Within r²SCAN+rVV10, isolated Ta atom on substrate-free 1T-TiS₂ single layer with a cross-layer S vacancy pair on nearest-neighbour top and bottom sites (at the transition state for crossing the sheet) is found to have a sheet deformation energy of 2.06 eV.